crystal & symmetry & case & method & remark & result \\
\hline
Cu₂HgSnSTe₃ & #8 & pressure: 3 GPa & PET-OMat-S (machine-learned potential) & without LO-TO splitting & highest-frequency Γ mode without LO–TO splitting 300 cm⁻¹ \\
Mg₃Y₃AuSi₂ & #189 & - & DFT-r2SCAN & - & ρ 5.048 g/cm3; mean nearest-neighbour distance 2.867 Å; lattice parameter a 7.234 Å; unit-cell edge length c 4.303 Å; average Au-site bond length (9 nearest neighbors) 2.867 Å \\
ScHfTaO₆ & #102 & uniaxially strained by +1.5% along [100] & DFT-PBEsol & - & calculated minimum vertical band gap 3.522 eV \\
SrPt₂Hg₃ & #191 & - & SevenNet-l3i5 (machine-learned potential) & - & VRH shear modulus G 20.65 GPa; E_Hill 56.93 GPa; second-order elastic constant C11 88.92 GPa; second-order elastic constant C12 60.82 GPa; second-order elastic constant C13 71.83 GPa; second-order elastic constant C33 145.0 GPa \\
CaLa₂PtN & #123 & - & rev-vdW-DF2 & - & electronic density of states near the Fermi level (within about 0.2 eV) 0.859 states/eV per atom \\
Y₃In₂Al & #123 & - & DFT-PBEsol & - & lowest zone-center optical phonon frequency (negative if imaginary) 69.36 cm⁻¹ \\
Sc₂Y & #191 & - & DFT-PBEsol & - & ρ 3.825 g/cm3; mean nearest-neighbour distance 3.105 Å; lattice parameter a 5.243 Å; unit-cell edge length c 3.261 Å; average Sc-site bond length (11 nearest neighbors) 3.294 Å \\
CoGaGe & #216 & - & vdW-DF3-opt2 & - & atomic volume 15 A^3/atom \\
Cs4KNaAt6 & C2/m & - & rSCAN & doubtful: it includes the strain energy of another functional's geometry & formation energy from the elements -1.7 eV/atom \\
Al₃NPAs & #156 & - & DFT-HSE06 & - & calculated VBM–CBM gap 0.2 eV \\
Cd2Mg3ZnSe6 & P1 & - & DFT-PBEsol & - & transverse sound velocity vt of the polycrystalline aggregate 1.934 km/s; Debye temperature from elastic constants 218.3 K \\
TiSnSe4 & P2221 & - & DFT-PBEsol & - & formation energy from the elements -0.5 eV/atom \\